Computed values

When the band of the bend of CH bonded to two C and Ru (mixed with the C-C stretch of CH bonded to two C and Ru; the 2nd highest in wavenumber of 3 such; 3 modes per cell) at the reacting site before the step O-H* + O-Ru(EtCp)* → (O)2Ru* + EtCpH (earlier: Ru(EtCp)(dmpd) binds at O-H and loses dmpd as Hdmpd; dmpd = 2,4-dimethylpentadienyl) on SiO2 (amorphous, surface OH: 4.1 nm⁻²) (cell covering 1.5 square nanometres) is calculated with DFT (PBEsol) (remark: such values missed their lab check in r2SCAN+rVV10; one small patch, and a learned potential made the glass), the harmonic freq. (intensity-weighted avg.) is 1018 cm^-1.
We ran r2SCAN+rVV10 on the band of the in-plane vibration of H bonded to three Mo (mixed with the up-and-down vibration of H bonded to three Mo; the higher in wavenumber of 2 such; one mode per cell) at the reacting site after the step NH3 → NH2* + H* (NH3 dissociates at a bond to H) on Mo(110)-(2×1)-O with O in threefold hollows at half-monolayer coverage (cell covering 1.1 square nanometres) (remark: such values missed their lab check in r2SCAN+rVV10; the product may have lower forms) and found that its harmonic frequency is 829 cm^-1 and its harmonic wavenumber with deuterium substituted for hydrogen is 587 cm^-1.
When the band of the antisymmetric W-F stretch of F bonded to Ru and W (the higher in wavenumber of 2 such; one mode per cell) at the reacting site after the step WF6 → WF5* + F* on clean Ru(0001) (cell covering 1.0 square nanometres) is calculated with DFT (PBEsol) (remark: such values missed their lab check in r2SCAN+rVV10; the product may have lower forms), the harmonic frequency is 477 cm^-1.
We ran rev-vdW-DF2 on the band of the rock of CH3 bonded to Si (the lower in wavenumber of 2 such; one mode per cell) at the reacting site after the step SiMe2(NMe2)2 → SiMe2(NMe2)* + NMe2* on bare (0001) surface of α-Al2O3 (cell covering 1.4 square nanometres) (remark: such values missed their lab check in r2SCAN+rVV10; other bonds also changed, which the equation doesn't show; the product may have lower forms) and found that its harmonic frequency is 755 cm^-1.